amorphous InGaZnO4, O atom (bonded to 2 In, 1 Ga and 1 Zn; 3.75 Å from the defect) at an O vacancy holding one H (charge +1; as H on metal; the missing O was bonded to 1 In and 3 Ga; nearest metals Ga at 2.0 Å, Ga at 2.3 Å, Ga at 2.4 Å, In at 2.5 Å and Ga at 3.7 Å) / r2SCAN meta-GGA (remark: such values missed their lab check; a learned potential made the glass; the sign means little, as η is near 1) / quadrupole coupling C_Q of ¹⁷O: 2.56 MHz / field-gradient asymmetry η: 0.93
wurtzite AlN with Ca on 4.17% of the cation sites and V on 2.08% of the cation sites, stress-free, one quasi-random Al45Ca2VN48 cell, uniform polarization reversal through the layered hexagonal structure / DFT (PBEsol) (remark: not checked against measurements) / switching barrier: 172.0 meV per formula unit / energy of the reversed state relative to the start, with the dopants left in place: 0.7 meV per formula unit / spontaneous polarization (half the charge switched along c): 130.7 μC/cm²